{"formula": "Na3B20", "sg": "Cmmm", "case": "neutral B monovacancy (site 4 of 6), 46 atoms per supercell", "xc": "r2SCAN", "average DOS within approximately ±0.4 eV of the Fermi level [states/eV per atom]": 0.064}
{"formula": "TlCuZrSe3", "sg": "Cmcm", "case": "(110) surface, 3.7 Å film", "xc": "HSE06", "calculated minimum vertical band gap [eV]": 0.918}